Calculations on Ba6W2ON6 (space group R-3) with HSE06 hybrid DFT yield a computed VBM–CBM gap of 1.6 eV.
With r2SCAN meta-GGA, we obtain for Ag3TeS3 (space group P2_1/m) a nearest-neighbour bond length d(Ag–S) of 2.44 Å and a nearest-neighbour bond length d(Te–S) of 2.48 Å.
With r2SCAN meta-GGA, we obtain for HfCo2P2 (hafnium cobalt phosphide) (space group I4/mmm) an enthalpy of formation of -0.8 eV/atom.
With r2SCAN meta-GGA, we obtain for the Ta-Ga compound Ta5Ga3 (space group I4/mcm) a ⟨V_Bader⟩(Ta) of 16.6 Å³ and a ⟨V_Bader⟩(Ga) of 16.6 Å³.